Os/1T-HfS₂ monolayer (single adatom) | transition-state theory on PBEsol (remark: the same calculation in r2SCAN+rVV10 missed its lab check on barriers; assumes that the spin changes freely along the path; the prefactor is assumed, and may be tenfold off) | single-path hopping rate in the most favourable direction at 25 °C: 170 s⁻¹ | single-path hopping rate in the most favourable direction at 100 °C: 28000 s⁻¹ | single-path hopping rate in the most favourable direction at 250 °C: 1e+07 s⁻¹ | single-path hopping rate in the most favourable direction at 400 °C: 2.9e+08 s⁻¹
diffusion of the pair of substitutional S and a vacancy on Si sites along the coincidence interface of tetragonal WSi2(110) with Ti-terminated TiN(111), matched at 4:9 surface cells, rotated by 0.2°, TiN strained by 1.2% and 0.4% | RPBE (remark: the same calculation in r2SCAN missed its lab check; an idealized interface) | segregation energy referenced to the identical defect in bulk WSi₂ (negative values favor segregation): -1.85 eV